Compound	Symmetry	Case	Theory	Remark	Result
ScMg2Ag	Cmcm, No. 63	-	r²SCAN	-	volume 21.1 Å³/atom
TaV2C	P4/nmm, No. 129	-	r²SCAN	-	largest atomic moment 0.74 μB; magnetisation 0.00 T; size of the spin polarisation at Fermi level 0.00 %; lead of parallel spins over the best other order -17 meV per magnetic atom
Bi5Ga2O12	C2/m	-	r²SCAN	the magnetic order is undecided	net moment 0.05 μB/atom
TiCu3Zn	Pnma, No. 62	-	r²SCAN	-	mean surface energy of the equilibrium shape 1.777 J/m²; share of the equilibrium shape on its main form of face 18 %; flatness of the equilibrium shape 1.09; elongation of the equilibrium shape 1.02; sphericity of the equilibrium shape 0.95; formation energy of a 5 nm particle 0.056 eV per atom
LiBSe2	I-42d, No. 122	-	r²SCAN	-	energy of formation -0.67 eV/atom
Y3BCl3	I4132	-	r²SCAN	-	bulk modulus 47 GPa
LaNb7O12	P21/c, No. 14	interstitial silver atom (Ag_{i})	r²SCAN, against HSE06's band edges	-	defect's donor level, below the conduction-band bottom 0.46 eV; defect's acceptor level, above the valence-band top 0.74 eV; defect's deepest level, from the nearer band edge 0.46 eV
SrLaInO4	Pca21, No. 29	-	r²SCAN	-	volume 15.6 Å³/atom
orthorhombic CsSrCl3	Pnma, No. 62	substitutional rubidium impurity at the cesium site (Rb_{Cs})	the study of a defect in DD-RSH-CAM (with r²SCAN+rVV10's lattice and size correction)	-	defect's donor level by DD-RSH-CAM, below the conduction-band bottom 7.18 eV; defect's deepest level by DD-RSH-CAM, from the nearer band edge 1.89 eV
scheelite SrWO4	I41/a, No. 88	-	r²SCAN	-	depth of the self-trapped hole's level 1.78 eV; hole self-trapping energy 0.54 eV; depth of the level of a hole self-trapped on O 1.78 eV
Ir3Sn7	Im-3m, No. 229	-	r²SCAN	-	density 11.14 g/cm³; energy above competing phases 23 meV/atom; cohesive energy 4.63 eV/atom; states at Fermi level 0.09 per eV per atom
FeCrO3	R-3, No. 148	-	r²SCAN+U	-	bulk modulus 222 GPa